First-principles data

Formula & Space group & Case & Theory & Remark & Result \\
\hline
V8Zn & I4/mmm & - & DFT (PBEsol) & - & N(E) within ~0.4 eV of E$_F$ 1.235 states/eV per atom \\
anti-CdI2-type Ta$_2$C & - & cerium atom occupying a tantalum lattice site, 1 in 18 & HISS & - & N(E) within ~0.4 eV of E$_F$ 0.218 states/eV per atom \\
cubic Mg$_7$In & Fm$\bar{3}$m, No. 225 & - & optB88-vdW & doubtful & N(E) within ~0.4 eV of E$_F$ 0.425 states/eV per atom \\
tetragonal Ti$_5$Au$_2$Al & I4/mmm, No. 139 & neutral gold vacancy, 32-atom cell & HSE06 hybrid DFT & - & N(E) within ~0.4 eV of E$_F$ 0.730 states/eV per atom \\
L12 TiAl$_3$ & Pm$\bar{3}$m, No. 221 & cobalt atom occupying a titanium lattice site, 1 in 8 & DFT-LDA & - & N(E) within ~0.4 eV of E$_F$ 0.506 states/eV per atom \\
rhombohedral Sn$_2$Si$_7$C & R3m, No. 160 & - & DFT (PBEsol) & - & N(E) within ~0.4 eV of E$_F$ 0.138 states/eV per atom \\
orthorhombic SrAuAg & Pnma, No. 62 & - & DFT (PBEsol) & doubtful & N(E) within ~0.4 eV of E$_F$ 0.369 states/eV per atom \\
tetragonal Hf$_3$Te$_2$ & I4/mmm, No. 139 & titanium atom occupying a hafnium lattice site (10-fold site), 16.7% Ti & DFT-LDA & - & N(E) within ~0.4 eV of E$_F$ 0.688 states/eV per atom \\
trigonal MnHfAs$_2$ & P$\bar{3}$m1, No. 164 & antimony atom occupying an arsenic lattice site (next to 3 Hf and 3 Mn), 1 in 16 & DFT (PBEsol) & - & N(E) within ~0.4 eV of E$_F$ 0.530 states/eV per atom; near-E$_F$ spin polarization -6.74 %; total magnetization of the cell 24.7 μB; maximum spin magnetic moment on a single atom 3.258 μB \\
hexagonal TaAl$_2$C$_2$ & P6$_3$/mmc, No. 194 & - & DFT (PBEsol) & doubtful: the average over energy may be far from the value at the Fermi level itself, and can even change the other way & N(E) within ~0.4 eV of E$_F$ 0.231 states/eV per atom \\
trigonal Zr$_3$TiSeTe$_7$ & P3m1, No. 156 & neutral selenium on the tellurium site (site 7 of 7), 36-atom cell & rev-vdW-DF2 & - & N(E) within ~0.4 eV of E$_F$ 0.459 states/eV per atom \\
A15 Mo3Si & Pm-3n & Pd substituting for Si, 1 in 8 & r2SCAN+rVV10 & - & N(E) within ~0.4 eV of E$_F$ 0.458 states/eV per atom \\
tetragonal Pd$_3$AgCu$_2$ & P4/mmm, No. 123 & - & r2SCAN+D3(BJ) & - & N(E) within ~0.4 eV of E$_F$ 0.929 states/eV per atom \\
tetragonal ScNi$_2$Au & P4/mmm, No. 123 & neutral gold vacancy, 32-atom cell & vdW-DF & doubtful & N(E) within ~0.4 eV of E$_F$ 0.186 states/eV per atom \\
orthorhombic RuRh$_3$Al$_4$ & Pmmm, No. 47 & - & r2SCAN+D3(BJ)-ATM & - & N(E) within ~0.4 eV of E$_F$ 0.177 states/eV per atom \\
rhombohedral RuCo$_2$CuAl$_4$ & R$\bar{3}$m, No. 166 & neutral cobalt vacancy, 32-atom cell & optB86b-vdW & - & N(E) within ~0.4 eV of E$_F$ 0.497 states/eV per atom \\